compound  space group  theory  formation energy per atom [eV/atom]
Rb2SnBr2I2  I4/mmm  PET-OMAD-S (machine-learned potential)  -1.32
CuScSe2  P3m1  DFT (PBEsol)  -1.11
NaAlTiSe4  I-4  DFT (PBEsol)  -0.90
Y3ZrO  Pm-3m  DFT-LDA  -1.31